formula & space group & case & functional & remark & A_iso(¹²⁵Te) [MHz] & anisotropic ¹²⁵Te hyperfine constant b (A∥ = a + 2b) [MHz] \\
\hline
diamond cubic Si & Fd-3m & Te on Si's site next to interstitial O, charge +1, spin 1/2, about Cs symmetry, nucleus: Te with 4 Si at 2.58 to 2.68 Å, part of the defect, 2.68 Å from the atom with the most spin & r2SCAN on HSE06 geometries & probably depends on the cell's size; the isotropic part lacks core polarization; in a test radical the isotropic part was over 25% off the all-electron value & -2973 & 21.3 \\